Simulation summary

ScRh on InGaP2(110) was studied in r2SCAN with HSE06 band edges (remark: this method failed its lab check), where its electron barrier equals 0.65 eV and its hole barrier equals 1.08 eV.

Within r2SCAN+rVV10 with HSE06 band edges, monoclinic InTaO4(010) contacted by hexagonal Ru7B3(10-10) (remark: this method failed a lab check: a barrier's change between two metals on one substrate) is found to have an electron barrier of 1.72 eV and a hole barrier of 3.64 eV.

ferroelectric orthorhombic ZrO2(100) contacted by cubic TaC(100) was studied in r2SCAN+rVV10 with HSE06 band edges (remark: this method failed a lab check: a barrier's change between two metals on one substrate), where its electron barrier equals 1.34 eV and its hole barrier equals 4.16 eV.

GaN covered by a-Tm0.6Al0.4O1.5 was studied in r2SCAN with hybrid band edges (remark: a learned potential made the glass; this method failed a lab check: barrier for electrons; 4f levels left out), where its electron barrier equals 1.862 eV.

rhombohedral Ga2O3(0001) contacted by trigonal Sc2C(0001) was studied in r2SCAN+rVV10 with HSE06 band edges (remark: this method failed a lab check: a barrier's change between two metals on one substrate), where its electron barrier equals -0.71 eV and its hole barrier equals 5.34 eV.

rhombohedral CaPdF6(01-12) contacted by cubic LaB6(111) was studied in r2SCAN+rVV10 with HSE06 band edges (remark: this method failed a lab check: a barrier's change between two metals on one substrate), where its electron barrier equals 0.81 eV and its hole barrier equals 3.62 eV.

Within r2SCAN+rVV10 with HSE06 band edges, tetragonal AlGaAs2(001) [zincblende (100)] contacted by monoclinic CoGe(001) (remark: this method failed a lab check: a barrier's change between two metals on one substrate) is found to have an electron barrier of 0.93 eV and a hole barrier of 0.82 eV.

Within r2SCAN with HSE06 band edges, Hf3Ge2 on top of CdS(10-10) (remark: this method failed its lab check) is found to have an electron barrier of -0.05 eV and a hole barrier of 2.21 eV.

Within r2SCAN with HSE06 band edges, RhBi on top of diamond(110) (remark: this method failed its lab check) is found to have an electron barrier of 4.26 eV and a hole barrier of 1.04 eV.

Within r2SCAN with HSE06 band edges, Nb3Rh on top of N-terminated diamond(001) (remark: this method failed its lab check) is found to have an electron barrier of 3.26 eV and a hole barrier of 2.03 eV.

ScRh3 on top of GaAs(001) was studied in r2SCAN with HSE06 band edges (remark: this method failed its lab check), where its electron barrier equals 0.54 eV and its hole barrier equals 0.68 eV.

Within r2SCAN+rVV10 with HSE06 band edges, 1L PdSe2 on an IrO2(110) electrode (remark: this method failed a lab check: a barrier's change between two contacts, against spectra) is found to have an electron barrier of 1.291 eV and a hole barrier of 0.954 eV.

Within r2SCAN with hybrid band edges, Si covered by a-Sr0.7Ge0.3O1.3 (remark: a learned potential made the glass; this method failed its lab check) is found to have an electron barrier of 0.93 eV and a hole barrier of 3.112 eV.

CuAu(101) on CaMoO4(001) (scheelite structure) was studied in r2SCAN+rVV10 with HSE06 band edges, where its electron barrier equals 0.85 eV.

VB on ZnO(0001) was studied in r2SCAN with HSE06 band edges (remark: this method failed its lab check), where its electron barrier equals -0.34 eV and its hole barrier equals 2.84 eV.

Within r2SCAN, Sc in place of Ni at the interface of NiGe(101) on Ge(111) (1.79×10¹⁴ per cm²) (remark: another sort of site lies lower; a nearly equal site gives another shift; the Fermi level reaches a band edge; a lone dopant may differ; an idealized interface; this method failed its lab check) is found to have an electron barrier of 0.34 eV and a hole barrier of 0.02 eV.

Within r2SCAN+rVV10 with HSE06 band edges, tetragonal FeGa3(001) contacted by fcc Al(100) (remark: this method failed a lab check: a barrier's change between two metals on one substrate) is found to have an electron barrier of 0.40 eV and a hole barrier of 0.52 eV.

P63/mcm Hf5Ge3(0001) on Fm-3m CaF2(111) was studied in r2SCAN+rVV10 with HSE06 band edges (remark: this method failed a lab check: a barrier's change between two metals on one substrate), where its electron barrier equals 1.72 eV and its hole barrier equals 7.77 eV.

Within r2SCAN with HSE06 band edges, HfGa2 on top of Ge(001) (remark: this method failed its lab check) is found to have an electron barrier of 0.32 eV and a hole barrier of 0.33 eV.

Within r2SCAN+rVV10 with HSE06 band edges, palmierite-type Ba3P2O8(0001) contacted by hexagonal TaB2(0001) (remark: this method failed a lab check: a barrier's change between two metals on one substrate) is found to have an electron barrier of 6.19 eV and a hole barrier of 0.87 eV.

ErPt3 on top of β-Ga2O3(001) was studied in r2SCAN with HSE06 band edges (remark: this method failed its lab check; 4f levels left out), where its electron barrier equals 0.08 eV and its hole barrier equals 4.11 eV.

Within r2SCAN with hybrid band edges, GaN covered by a-Ta0.8Y0.2O1.4N0.6 (remark: a learned potential made the glass; this method failed a lab check: barrier for electrons) is found to have an electron barrier of 0.581 eV.

orthorhombic RuAs2(010) contacted by tetragonal MoO2(100) was studied in r2SCAN+rVV10 with HSE06 band edges (remark: this method failed a lab check: a barrier's change between two metals on one substrate), where its electron barrier equals -0.03 eV and its hole barrier equals 1.03 eV.

Within r2SCAN with HSE06 band edges, Sc3Si5 on top of ZnSe(110) (remark: this method failed a lab check: a barrier's change between two contacts on one III–V crystal; this method failed a lab check: a barrier's change between two nitrides or other such compounds on Si or Ge) is found to have an electron barrier of 0.78 eV and a hole barrier of 1.51 eV.

Mg2Au on top of 3C-SiC(001) was studied in r2SCAN with HSE06 band edges (remark: this method failed its lab check), where its electron barrier equals 0.57 eV and its hole barrier equals 1.65 eV.

the Na(110)/ZrO2-ended BaZrO3(001) interface was studied in r2SCAN+rVV10 with HSE06 band edges, where its electron barrier equals -0.01 eV.

Within r2SCAN+rVV10 with HSE06 band edges, the Ta(110)/KCl(001) interface is found to have an electron barrier of 1.77 eV.

rhombohedral AgInO2(01-12) contacted by tetragonal BaNb7O9(001) was studied in r2SCAN+rVV10 with HSE06 band edges (remark: this method failed a lab check: a barrier's change between two metals on one substrate), where its electron barrier equals -0.14 eV and its hole barrier equals 1.76 eV.

GdB6 on top of In2AsP(001) was studied in r2SCAN with HSE06 band edges (remark: this method failed its lab check; 4f levels left out), where its electron barrier equals -0.29 eV and its hole barrier equals 1.04 eV.

rhombohedral Sr3P2O8(0001) contacted by tetragonal Mo5Si3(101) was studied in r2SCAN+rVV10 with HSE06 band edges (remark: this method failed a lab check: a barrier's change between two metals on one substrate), where its electron barrier equals 3.09 eV and its hole barrier equals 4.45 eV.

Within r2SCAN with HSE06 band edges, Hf2Au on top of Ge(110) (remark: this method failed its lab check) is found to have an electron barrier of 0.47 eV and a hole barrier of 0.19 eV.

ScNiGa2 on InP(110) was studied in r2SCAN with HSE06 band edges (remark: this method failed its lab check), where its electron barrier equals 0.14 eV and its hole barrier equals 1.19 eV.